| compound | space group | system | functional | remark | result |
|---|---|---|---|---|---|
| NaGaGeSe4 | I-4, no. 82 | in the AgGaGeSe4 lattice | MACE-MPA-0 (machine-learned potential) | - | Voigt–Reuss–Hill shear modulus 10.87 GPa; Hill-averaged Young's modulus 29.45 GPa; elastic stiffness coefficient c11 44.04 GPa; elastic stiffness coefficient c12 25.03 GPa; elastic stiffness coefficient c13 31.31 GPa; elastic stiffness coefficient c33 42.60 GPa |
| Mg5PdIn2 | I4/mmm, no. 139 | (001) biaxial strain, ε = -0.5% | SCAN | doubtful | near-Fermi-level density of states (DOS, window half-width ≈ 0.2 eV) 0.312 states/eV per atom |